First-principles data

| Compound | Symmetry | System | Theory | Remark | Result |
|---|---|---|---|---|---|
| α-Al<sub>2</sub>O<sub>3</sub> | R-3c, No. 167 | (Ge<sub>Al</sub> + H<sub>i</sub>) complex, charge 0, atom: O with 3 Al at 1.89 to 1.98 Å and 1 Ge at 2.04 Å, 2.0 Å from the defect | r2SCAN ΔSCF | such values missed their lab check | O 1s core-level shift (CLS) referenced to the ideal bulk crystal 0.10 eV; initial-state term of ΔE<sub>B</sub>(O 1s) (defective minus perfect crystal) 0.49 eV; final-state contribution to the O 1s core-level shift relative to the perfect crystal -0.39 eV |
| In<sub>2</sub>O<sub>3</sub> with an amorphous structure | - | O atom (neighbours In at 2.13 Å (which has 5 O), In at 2.15 Å (6 O), In at 2.51 Å (6 O), In at 2.54 Å (6 O); 1.97 Å from the defect) at an O vacancy (charge +2; the missing O was bonded to 4 In; nearest metals In at 2.0 Å, In at 2.4 Å, In at 2.5 Å, In at 2.7 Å and In at 3.2 Å) | HSE06 ΔSCF on r2SCAN geometries | not checked against measurements; a learned potential made the glass; includes a lasting rearrangement of the glass; without the cell's charged background, about 0.2 eV higher per unit of positive charge | O 1s XPS binding energy shift vs. the mean over O atoms in the defect-free film 0.43 eV |
| α-quartz SiO2 | P3221 | Se on O's site, charge 0, atom: O with 2 Si at 1.61 to 1.63 Å, 3.3 Å from the defect | r2SCAN ΔSCF | such values missed their lab check | O 1s core-level shift (CLS) referenced to the ideal bulk crystal 0.02 eV; initial-state term of ΔE<sub>B</sub>(O 1s) (defective minus perfect crystal) 0.20 eV; final-state contribution to the O 1s core-level shift relative to the perfect crystal -0.18 eV |
| non-crystalline In-Zn oxide of metal composition In:Zn = 2:1 | - | O atom (neighbours Zn at 1.96 Å (which has 4 O), In at 2.12 Å (4 O), In at 2.19 Å (6 O), In at 2.56 Å (6 O); 2.78 Å from the defect) at an O vacancy holding one H (charge +1; as H on metal; the missing O was bonded to 3 In; nearest metals In at 1.8 Å, In at 2.1 Å, In at 3.5 Å, In at 3.6 Å and In at 3.6 Å) | HSE06 ΔSCF on r2SCAN geometries | not checked against measurements; a learned potential made the glass; includes a lasting rearrangement of the glass; without the cell's charged background, about 0.2 eV higher per unit of positive charge | O 1s XPS binding energy shift vs. the mean over O atoms in the defect-free film -0.06 eV |